{"compound": "LuBeAlO4", "space_group": "#62", "method": "r²SCAN", "ΔEf [eV atom⁻¹]": -3.40}
{"compound": "Li4ZrO4", "space_group": "#63", "method": "r²SCAN", "ΔEf [eV atom⁻¹]": -2.59, "experimental value": "Li4ZrO4 (phase not stated): formation enthalpy = -567 kcal/mol, or -2.73 eV/atom (single crystal, 298 K)"}
{"compound": "Ca3ErSc7ThO16", "space_group": "#4", "method": "r²SCAN", "ΔEf [eV atom⁻¹]": -3.62}
{"compound": "Ba3Pb2TiO9", "space_group": "#164", "method": "HSE06", "ΔEf [eV atom⁻¹]": -2.19}
{"compound": "Ti9C6Sb2Cl4", "space_group": "C2/m", "method": "r²SCAN", "ΔEf [eV atom⁻¹]": -1.05}
{"compound": "YCl2", "space_group": "P63/mmc", "method": "r²SCAN+D4", "ΔEf [eV atom⁻¹]": -2.40}
{"compound": "Si24O48(O2)", "space_group": "#119", "method": "r²SCAN", "ΔEf [eV atom⁻¹]": -2.92}
{"compound": "AlP", "space_group": "#10", "method": "r²SCAN", "ΔEf [eV atom⁻¹]": -0.70, "experimental value": "AlP (F-43m): formation enthalpy = -39.3 kcal/mol (298 K)"}
{"compound": "BiSb3O6", "space_group": "#2", "method": "r²SCAN", "ΔEf [eV atom⁻¹]": -1.38}
{"compound": "TiRu2O6", "space_group": "#65", "method": "r²SCAN", "ΔEf [eV atom⁻¹]": -1.87}
{"compound": "K3NbTeS3", "space_group": "P1", "method": "r²SCAN+rVV10", "ΔEf [eV atom⁻¹]": -1.31}
{"compound": "In31TcO31N", "space_group": "Cm", "method": "r²SCAN", "ΔEf [eV atom⁻¹]": -1.46}
{"compound": "Sc6As5Te", "space_group": "#12", "method": "r²SCAN", "ΔEf [eV atom⁻¹]": -1.57}
{"compound": "TlLa4AlTiTa4O20", "space_group": "#2", "method": "r²SCAN", "ΔEf [eV atom⁻¹]": -3.28}
{"compound": "YAgThTe4", "space_group": "#11", "method": "r²SCAN+D4", "ΔEf [eV atom⁻¹]": -1.20}
{"compound": "Co3Au2Al4", "space_group": "#139", "method": "r²SCAN", "ΔEf [eV atom⁻¹]": -0.44}
{"compound": "NiAs-type CoSb", "method": "r²SCAN", "ΔEf [eV atom⁻¹]": -0.03, "experimental value": "formation enthalpy = -41.8 kJ/mol (hexagonal, 298 K)"}
{"compound": "In6AsP5", "space_group": "#21", "method": "r²SCAN+rVV10", "ΔEf [eV atom⁻¹]": -0.35}
{"compound": "CsNbTeO6", "space_group": "Ima2", "method": "r²SCAN", "ΔEf [eV atom⁻¹]": -2.08}
{"compound": "Ni3Pt2Be4", "space_group": "#139", "method": "r²SCAN", "ΔEf [eV atom⁻¹]": -0.50}
{"compound": "Bi7Ta3O18", "space_group": "C2/m", "method": "r²SCAN", "ΔEf [eV atom⁻¹]": -2.02}
{"compound": "AlB2P3", "space_group": "Cc", "method": "r²SCAN", "ΔEf [eV atom⁻¹]": -0.37}
{"compound": "wurtzite GeC", "method": "r²SCAN+rVV10", "ΔEf [eV atom⁻¹]": 0.34}
{"compound": "Ti2V2O9", "space_group": "#12", "method": "r²SCAN+rVV10", "ΔEf [eV atom⁻¹]": -2.86}